- Sn2Sb2Se5(010) surface (Cm), thickness t = 8.9 Å: DFT (PBE) electron affinity 4.46 eV
- hexagonal diamond Sn (P63/mmc), (0001) surface, 11.6 Å film, hydrogen-capped: r2SCAN+D3(BJ) electron affinity 4.62 eV
- rock-salt SrS (Fm-3m), (110) surface, 6.4 Å film: PBE0@PBE electron affinity 1.81 eV
- CsRb3IrCuC4(11-20) surface (P3m1), thickness t = 5.5 Å: DFT (PBEsol) electron affinity 0.73 eV
- sphalerite-type CdSe(110) surface, thickness t = 12.9 Å: PBE+D4 electron affinity 4.45 eV [experiment: CdSe (P63mc): electron affinity = 4.95 eV (approximate value)]
- zircon-type ScPO4(110) surface (I4_1/amd), thickness t = 9.3 Å: DFT (PBEsol) electron affinity 3.58 eV
- ordered Mg0.5Zn0.5O(010) surface (Cm), thickness t = 8.1 Å: DFT (LDA) electron affinity 3.83 eV
- Na3LiS4 (P-6m2), (11-20) surface, 10.8 Å film: hybrid DFT (HSE06) electron affinity 2.57 eV